Simulation summary

| Crystal | Space group | System | Method | Result | expt. |
|---|---|---|---|---|---|
| Ga3B5N7P | P3m1 | - | PBEsol | theoretical smallest direct gap 0.892 eV | - |
| Kr | P63/mmc | +1% strain applied along the [1-100] axis | rVV10 | conduction-band effective mass 0.43 mₑ | unstrained Kr (solid, Fm-3m): electron mass = 0.5 m_e (from Wannier series of methyl iodide impurity, impurity absorption spectra) |
| BaWAs3 | C2/m | - | r2SCAN | mean first-shell distance at the As site 2.473 Å | - |
| B13O2 | R-3m | - | PBEsol | V/N 7.3 A^3/atom | - |
| Ga2CrTeO8 | Cmmm | ε_biax = +1.2% in the (001) plane | r2SCAN | total magnetic moment per atom 0.17 μ_B/atom | - |
| Ba5Ga5Sn | P-6m2 | - | LDA | average DOS within approximately ±0.4 eV of the Fermi level 0.428 states/eV per atom | - |
| AuCu3 | I4/mmm | +1.5% uniaxial strain along [001] | EAM (force field) | E_strained − E_unstrained 0.760 meV/atom; axial stress under uniaxial loading (tensile positive) 1.274 GPa | - |
| W2PtAl3 | R-3m | - | HSE06 | average DOS within approximately ±0.2 eV of the Fermi level 0.367 states/eV per atom | - |